Computed values

## monolayer GaSe-type AlSe on a polar monolayer of CuInP2Se6, √3×√3 on 1×1 cells, rotated by 30°, the polar layer strained to fit, the polar layer's dipole away from GaSe-type AlSe, which lies on its side without the Cu
optB86b-vdW results
remark: not checked against measurements
electrostatic potential step (vacuum above minus below): -0.257 V

## ML WSe2 atop polar ML CuBiP2Se6, 2×2/1×1 stacking, polar layer strained to match, polarization pointing toward WSe2 on its Cu side
HSE06-D3(BJ) on r²SCAN+rVV10 geometries results
remark: not checked against measurements
electrostatic potential step (vacuum above minus below): 0.313 V

## polar α-In2Se3-type monolayer Ga2Te3 covered with a monolayer of GaS, √3×√3 polar layer rotated 30° and strained to the 2×2 GaS lattice, octahedrally coordinated side toward the overlayer, polarization away from it
rev-vdW-DF2 results
remark: not checked against measurements
electrostatic potential step (vacuum above minus below): -0.666 V

## van der Waals bilayer of monolayer H-MoTe2 on polar monolayer Ga2Te3 in the α-In2Se3 structure, 2×2 on √3×√3 cells, rotated by 30°, the polar layer strained to fit, the polar layer's dipole away from H-MoTe2, which lies on its sixfold side
optB86b-vdW results
remark: not checked against measurements; rough, as the gap is nearly or fully closed
electrostatic potential step (vacuum above minus below): -0.609 V

## monolayer of Ga2SeTe2 adopting the α-In2Se3 structure, layer sequence Te–Ga–Te–Ga–Se from top to bottom, reversed polarity (4-fold metal at top), cell clamped to the polar one (4-fold metal at bottom)
LDA results
remark: not checked against measurements
electrostatic potential step (vacuum above minus below): 1.242 V

## polar α-In2Se3-type monolayer Ga2Se3 covered with a monolayer of SnSe2, 1×1 overlayer on a 1×1 polar substrate strained to fit, tetrahedral side up, substrate P↑ (toward SnSe2)
r²SCAN+rVV10 results
remark: not checked against measurements; rough, as the gap is nearly or fully closed
electrostatic potential step (vacuum above minus below): 1.163 V